DFT results

PBEsol predicts that Mn at the (10-13)[1-210] symmetric tilt grain boundary in hcp Ru (occupying Ru lattice sites, 1.5 solutes per nm²) has a Mn impurity moment of 2.26 μ_B.
PBEsol predicts that Mn impurity at the fcc Cu Σ9 (221)[1-10] symmetric tilt GB (occupying Cu lattice sites, 5.21 solutes per nm²) has a Mn impurity moment of 3.45 μ_B.